amorphous GaZnO_x (Ga/Zn = 2/1), O atom (bonded to 2 Ga and 1 Zn at 1.82 to 1.96 Å), quenched, defect-free, sample ID 6 by LAK on r2SCAN geometries (remark: such values missed their lab check; a learned potential made the glass) => quadrupole coupling C_Q of ¹⁷O 5.49 MHz
amorphous In-Ga-Zn-O (In:Ga:Zn = 2:1:1), O atom (bonded to 2 In, 1 Ga and 1 Zn at 1.89 to 2.23 Å), quenched, defect-free, sample ID 8 by LAK on r2SCAN geometries (remark: such values missed their lab check; a learned potential made the glass) => quadrupole coupling C_Q of ¹⁷O 2.23 MHz
amorphous In-Ga-Zn oxide (In:Ga:Zn = 4:1:1), O atom (bonded to 2 In, 1 Ga and 1 Zn; 3.07 Å from the defect) at an O vacancy holding two H (charge +2; as one H on metal and a hydroxyl; the missing O was bonded to 3 In; nearest metals In at 2.1 Å, In at 2.1 Å, In at 2.2 Å, In at 3.0 Å and In at 3.5 Å) by r²SCAN (remark: such values missed their lab check; a learned potential made the glass; the structure isn't a minimum in HSE06; the sign means little, as η is near 1) => quadrupole coupling C_Q of ¹⁷O 2.74 MHz, field-gradient asymmetry η 0.96
amorphous In-Ga-Zn-O (In:Ga:Zn = 2:3:1), O atom (bonded to 2 In and 1 Ga; 3.94 Å from the defect) at an O vacancy (charge +2; the missing O was bonded to 1 In and 2 Ga; nearest metals In at 2.0 Å, Ga at 2.3 Å, Ga at 2.5 Å, Ga at 3.5 Å and Ga at 3.7 Å) by HSE06 on r2SCAN geometries (remark: such values missed their lab check; a learned potential made the glass; includes a lasting rearrangement of the glass; the sign means little, as η is near 1) => quadrupole coupling C_Q of ¹⁷O 2.99 MHz